Computed values

Calculations on Hg substituting for Al (site 6 of 9) in Pt4Cu2Al9 in P3m1 (1 in 27) with DFT (r2SCAN) yield a substitution energy E_sub of 1.2 eV.
With DFT (PBEsol), we obtain for tetragonal AuCa2Pd3Si4 in #115 a unit-cell edge length a of 4.208 Å and a lattice parameter c of 9.829 Å.